| formula | space group | case | theory | result |
|---|---|---|---|---|
| orthorhombic ordered Mg0.5Zn0.5O | Pmmn, orthorhombic | +1% biaxial strain parallel to (100) | rigid-ion Morse (force field) | strain energy 2.049 meV atom⁻¹; ⟨σ_∥⟩ (tension positive) 3.482 GPa |
| orthorhombic ordered Sn0.5Si0.5O2 | Cmmm, orthorhombic | -4.5% biaxial strain in (001), no Poisson relaxation | DD-r2SCANH | calculated min. direct gap 6.936 eV |
| tetragonal lanthanum manganese iron germanide (LaMnFeGe2) | I-4m2, tetragonal | - | DFT (PBEsol) | formation enthalpy -0.50 eV atom⁻¹ |
| montroydite (mercuric oxide) | Pnma, orthorhombic | +1% biaxial strain parallel to (001) | r2SCAN+D3(BJ) | calculated min. direct gap 1.962 eV |
| orthorhombic La2RhAu intermetallic | Amm2, orthorhombic | - | PET-MAD-S 1.6 (machine-learned potential) | frequency of the lowest Γ-point optical mode (negative values denote imaginary frequencies) 47.91 cm-1 |
| monoclinic strontium tin sulfide (Sr2SnS4) | P21/m, monoclinic | - | DFT (PBEsol) | frequency of the lowest Γ-point optical mode (negative values denote imaginary frequencies) -73.80 cm-1; mean electronic dielectric constant ε_∞ 5.310; mean long-wavelength refractive index 2.304 |
| AgCa2GaSe4 | I-42m | - | PET-OMat-S+D3(BJ) (machine-learned potential) | frequency of the lowest Γ-point optical mode (negative values denote imaginary frequencies) 30.90 cm-1 |
| orthorhombic calcium tin selenide (CaSnSe3) | Pnma, orthorhombic | - | HSE06 hybrid DFT | calculated energy band gap 0.85 eV |
| monoclinic Ge1 Se6 Sn2 | C2/m, monoclinic | - | rVV10 | formation enthalpy -0.22 eV atom⁻¹ |
| triclinic Hf2 S4 Se4 Ti1 Zr1 | P1, triclinic | - | r2SCAN+D3(BJ) | mass density 5.642 g/cm3; ⟨d_NN⟩ 2.529 Å; unit-cell edge length a 7.018 Å; b 7.020 Å; c 7.300 Å; mean separation ⟨d⟩ between zirconium and its 6 closest neighbors 2.615 Å |
| tetragonal cesium gold carbide (CsAuC2) | P4/mmm, tetragonal | - | PET-OMat-S (machine-learned potential) | frequency of the lowest Γ-point optical mode (negative values denote imaginary frequencies) -27.88 cm-1 |
| cubic Ti2NiAg intermetallic | Fm-3m, cubic | - | DFT-LDA | V/N 14.5 A^3/atom |